crystal & case & functional & remark & log10 of the reactive sticking coefficient at 300 °C, neglecting site blocking by the layer \\
\hline
H$_2$O(a) → OH(a) + H(a) on Ru(0001) precovered with 1.3 hexafluoroacetylacetonato ligands/nm² & 1.59 nm² cell, hfac: hexafluoroacetylacetonate & harmonic transition-state theory on rev-vdW-DF2 & this method missed its lab check on clean surfaces' barriers; the barrier may be too high, as the path starts above the reactants' lowest state; any barrier to entering the layer is left out & -3.3 \\
the reaction MoOF4* → MoF4* + O* on Mo(110) precovered with 10.7 O per nm² & 1.12 nm² cell & harmonic transition-state theory on optB88-vdW//rev-vdW-DF2 & the same calculation in rev-vdW-DF2 missed its lab check on clean surfaces' barriers; the layer has a lower arrangement that the search missed; the layer rearranges into a higher form than its reference, and a lower one may exist; may be too fast, as any rise to the separated fragments isn't counted & 0.0 \\
reaction Rh(EtCp)(chd)* → Rh(cyclo[C(CHCH3)CHCHCHCH])(chd)* + H* on Rh(111) precovered with 5.7 NH per nm² & 1.57 nm² cell, chd: 1,3-cyclohexadiene & harmonic transition-state theory on RPBE//rev-vdW-DF2 & the barrier may be too high, as the path starts above the reactants' lowest state; any barrier to entering the layer is left out; may be too fast, as any rise to the separated fragments isn't counted & -26.7 \\
reaction CoCp(CO)2* → Co(cyclo[CCHCHCHCH])(CO)2* + H* on Co/Si-terminated CoSi(100) precovered with 6.4 Cl per nm² & 1.56 nm² cell & harmonic transition-state theory on optB88-vdW//rev-vdW-DF2 & the same calculation in rev-vdW-DF2 missed its lab check on clean surfaces' barriers; any barrier to entering the layer is left out; may be too fast, as any rise to the separated fragments isn't counted & -1.4 \\
the reaction SiH3N(CH3)2* → SiH2N(CH3)2* + H* on Ni-terminated δ-Ni2Si(100) (axes b < a < c) precovered with 5.7 Cl per nm² & 1.05 nm² cell & harmonic transition-state theory on optB88-vdW//rev-vdW-DF2 & the same calculation in rev-vdW-DF2 missed its lab check on clean surfaces' barriers; the layer rearranges into a higher form than its reference, and a lower one may exist; may be too fast, as any rise to the separated fragments isn't counted & 0.0 \\
reaction Ni(iPr-amd)2* → Ni(iPr-amd)* + iPr-amd* on Ni/Si-terminated NiSi(111) precovered with 3.9 Cl per nm² & 1.54 nm² cell, iPr-amd: N,N'-diisopropylacetamidinate & harmonic transition-state theory on rev-vdW-DF2 & this method missed its lab check on clean surfaces' barriers; the saddle has no imaginary mode on a rigid slab; the layer rearranges into a higher form than its reference, and a lower one may exist; the search may have missed a lower arrangement of the layer; may be too fast, as any rise to the separated fragments isn't counted & 0.0 \\
conversion of adsorbed Ir(acac)3 into adsorbed Ir(CH$_3$C(O)CC(CH$_3$)O)(acac)2 plus adsorbed H on Ir(211) covered beforehand with 5.5 CO per nm² & 1.82 nm² cell, acac: acetylacetonate & harmonic transition-state theory on rev-vdW-DF2 & this method missed its lab check on clean surfaces' barriers; any barrier to entering the layer is left out; may be too fast, as any rise to the separated fragments isn't counted & 0.0 \\